DFT results

## Ni3Cu intermetallic (Imm2, no. 44)
DFT (PBEsol) results
lattice parameter a: 2.455 angstrom
unit cell dimension b: 8.078 angstrom
unit cell dimension c: 4.277 angstrom
density: 9.384 g/cm³
mean nearest-neighbour distance: 2.452 angstrom
shortest interatomic contact: 2.451 angstrom